Calculated properties

| crystal | space group | case | method | remark | result |
|---|---|---|---|---|---|
| amorphous In-Zn-O with In:Zn = 1:3 | - | O atom (bonded to 1 In and 3 Zn at 1.97 to 2.21 Å), defect-free, melt-quenched sample 1 | HSE06 on r2SCAN geometries | such values missed their lab check; a learned potential made the glass | ¹⁷O NMR quadrupolar coupling parameter C_Q 3.36 MHz |
| InGaZnO₄ (indium gallium zinc oxide) | P2/m | Al_Ga-Va_Zn pair, Ga and Zn ordered in rows, charge -2, atom: Ga with 5 O at 1.87 to 2.02 Å, 3.1 Å from the defect | r2SCAN ΔSCF | such values missed their lab check, which had only other elements | binding-energy shift of the Ga 2p photoemission peak from its position in the defect-free material -0.91 eV; initial-state Ga 2p binding-energy shift with respect to the pristine crystal -0.92 eV; final-state contribution to the Ga 2p core-level shift relative to the perfect crystal 0.01 eV |
| amorphous In-Ga-Zn oxide (In:Ga:Zn = 1:3:6) | - | O atom (neighbours Ga at 1.79 Å (which has 4 O), Ga at 1.79 Å (4 O), Zn at 2.39 Å (5 O); 2.58 Å from the defect) at an O vacancy holding one H (charge +1; as H on metal; the missing O was bonded to 1 Ga and 3 Zn; nearest metals Zn at 1.8 Å, Zn at 1.9 Å, Zn at 2.3 Å, Ga at 2.8 Å and Zn at 3.3 Å) | r2SCAN | such values missed their lab check; a learned potential made the glass | ¹⁷O NMR quadrupolar coupling parameter C_Q -4.02 MHz; asymmetry ηQ of the quadrupole coupling tensor 0.80 |
| gaseous Ta(NtBu)(OH) | - | name: (tert-butylimido)(hydroxo)tantalum | B2GP-PLYP-D3(BJ)//ωB97X-D3(BJ) | not checked against measurements | first vertical ionization energy 6.55 eV; adiabatic ionization potential 6.44 eV; electron affinity (adiabatic) 0.92 eV; VDE (anion) 1.37 eV |
| the gas-phase reaction SiH3(NiPr2) + HF → SiH2F(NiPr2) + H2 | - | - | transition-state theory on ωB97M-V//PBE0-D3(BJ) | not checked against measurements; the barrier from the reactants' complex may be much higher | log10 of the pseudo-first-order rate coefficient (s⁻¹) at 200 °C under 100 Pa of the co-reactant -8.9; log10 of the pseudo-first-order rate coefficient (s⁻¹) at 300 °C under 100 Pa of the co-reactant -7.0; log10 of the pseudo-first-order rate coefficient (s⁻¹) at 400 °C under 100 Pa of the co-reactant -5.6 |
| C dangling bond (backed by three C, a C on a Si site of the top layer) with N in place of the C near the interface of SiO2 on the polar faces of 4H-SiC (model 4) | - | 1.1 Å inside 4H-SiC from interface 1, SiO₂/4H-SiC on the (0001) Si face | HSE06 | one site in one model | integrated spin density in charge state +1 1 Bohr magnetons; N–C bond length, the shortest bond of the N atom, in charge state +1 1.517 angstrom; IAO charge of the N atom, charge state +1 0.04 e; largest atomic Hirshfeld spin population, on N, charge state +1 0.47 Bohr magnetons |
| Ru at the Cu/TaN coincidence phase boundary, (111) plane of Cu against the N-terminated (0001) plane of WC-type TaN | - | solute coverage 1 atom per 0.66 nm², 4:3 coincidence cell, 30° rotation, TaN strained -0.6% and -0.6% | r2SCAN | not checked against measurements; an idealized interface, with no sites tried inside the TaN; the fracture surfaces are metastable | free-surface segregation energy of a substitutional solute in bulk copper, segregated to the TaN fracture surface (negative if bound) -0.24 eV |
| AlCl₃ on the bare 4H-SiC(112̄0) surface | - | non-dissociative adsorption, θ = 0.93 nm⁻² | ωB97M-V//r2SCAN+rVV10 | the same calculation in r2SCAN+rVV10 missed its lab check; counts from the monomer, though the vapour can be largely dimers | binding energy to the surface (negative if bound) -3.72 eV |
| the gas-phase dissociative ionization e⁻ + iPrCpH → C8H11 (SMILES C[C](C)C1=CC=CC1) + H⁺ + 2 e⁻ | - | parent molecule: 1-isopropylcyclopentadiene | B2GP-PLYP-D3(BJ)//ωB97X-D3(BJ) | this method's mean absolute error is over its lab check's limit; spin-contaminated | thermodynamic threshold (T = 0 K) 16.83 eV |
| amorphous Ga-Zn-O with Ga:Zn = 1:1 | - | O atom (bonded to 1 Ga and 2 Zn; 3.59 Å from the defect) at an O vacancy (charge +2; the missing O was bonded to 2 Ga and 2 Zn; nearest metals Ga at 1.8 Å, Ga at 2.4 Å, Zn at 2.5 Å, Zn at 2.8 Å and Zn at 2.8 Å) | HSE06 on r2SCAN geometries | such values missed their lab check; a learned potential made the glass; includes a lasting rearrangement of the glass | ¹⁷O NMR quadrupolar coupling parameter C_Q 5.71 MHz |
| bare (110) face of molybdenum | - | tetrakis(dimethylamido)molybdenum adsorbed, 1.12 nm² of surface per supercell | transition-state theory on rev-vdW-DF2//r2SCAN+rVV10 | this method missed its lab check on desorption; the adsorbed molecule has a nearly broken bond | molecular desorption activation energy from the local Arrhenius slope at 250 °C 3.86 eV; log10 of the first-order rate constant for molecular desorption in s⁻¹ at 150 °C -23.8; log10 of the first-order rate constant for molecular desorption in s⁻¹ at 250 °C -15.0; log10 of the first-order rate constant for molecular desorption in s⁻¹ at 350 °C -9.1; log10 of the first-order rate constant for molecular desorption in s⁻¹ at 450 °C -4.8 |
| freestanding HfO₂ membrane with (111) faces and 6 cation layers, derived from the polar oIII polymorph (Pca2_1) | - | polar axis ∥ c, adsorbate-free | one-shot HSE06 on r2SCAN+rVV10 orbitals and geometries | not checked against measurements; includes the effect of the field from its faces' net charge | surface excess energy per unit area relative to the parent crystal, averaged over both sides 1.390 J/m^2; ΔE vs. bulk monoclinic (P21/c) 396.6 meV per cation |
| gas-phase dissociation Sn(OH)(OiPr)⁺ → Sn(OH)⁺ + OiPr | - | - | ωB97M-V//ωB97X-D3(BJ) | not checked against measurements | E_diss at 0 K 1.47 eV |
| inverse spinel Zn₂SnO₄ | P4₁22 | point defect Ag_Sn | DD-RSH-CAM | - | ZPL energy for electron capture by the 0 charge state 2.54 eV; relaxation energy for electron capture in charge state 0 1.12 eV; ⟨ħω⟩ (e⁻ capture, initial q = 0) 68 meV; lower-bound estimate of the Huang–Rhys parameter S for electron trapping in charge state 0 16.6; classical ΔEb for nonradiative electron capture at charge 0 0.45 eV; PL peak position for radiative electron capture by the 0 charge state 1.42 eV |
| free-standing Hf₀.₅Zr₀.₅O₂ slab (parent phase: antipolar orthorhombic Pbca, orientation: (100), cation layers: 6) | - | Miller indices referred to a 10.0 × 5.2 × 5.1 Å cell, alternating Hf and Zr planes, under +3% biaxial strain, clean surfaces | one-shot HSE06 on r2SCAN+rVV10 orbitals and geometries | not checked against measurements | surface energy γ (mean of both faces, relative to the equally strained crystal) 1.6 J/m^2; E_rel (ref. bulk m-phase, P21/c, at zero strain) 620.1 meV per cation; ΔE_bulk of the parent crystal at the same strain vs. the strain-free m-phase (P21/c) 138.5 meV per cation |
| amorphous SiO₂ with a surface OH density of 4.1 nm⁻² | - | Si atom (in C4H11OSi; bonded to O and 2 C, and to O of the surface) of the adsorbed product of the step O-H* + SiMe3(OEt) → O-SiMe2(OEt)* + CH4, at a coverage of 0.69/nm² | r2SCAN on r2SCAN+rVV10 geometries | one small patch, and a learned potential made the glass; the surface is metastable, as it has a lower form; the product may have lower forms | Bader atomic charge q(Si) in the electronic ground state 3.00 e; QTAIM charge of Si in the presence of the core hole, including the hole's charge 2.55 e; change in adsorbate Bader electron population from the ground state to the core-hole state (overestimates electron transfer) 0.20 |